3C-SiC (F-43m) at a substitutional Bi doping level of 4.5×10²⁰/cm³ (0.926% of C sites), neutral dopants in a periodic supercell, undoped r2SCAN lattice parameters, without SOC; DFT (r2SCAN) (remark: not checked against measurements; the valence band edge is ill-defined); doping-induced shift of the lowest sublevel of the split valence band edge: -0.117 eV; VBM spectral weight (lowest split component): 64 %; shift caused by doping in the second lowest of the levels split from the top of the valence band: 0.286 eV; spectral weight (SW) of the second lowest of the levels split from the top of the valence band: 32 %